Calculated properties

Q: What does DFT (PBEsol) give for indium gallium selenide (InGaSe3) [Cc]?
A: The hole mass (harmonic mean over directions) is 0.248 m_e, the shear modulus (Hill average) is 16.05 GPa, the Young's modulus (Hill average) is 40.63 GPa, the Poisson's ratio (Hill average) is 0.266, the longitudinal speed of sound in a polycrystal is 3.083 km/s and the transverse speed of sound in a polycrystal is 1.742 km/s.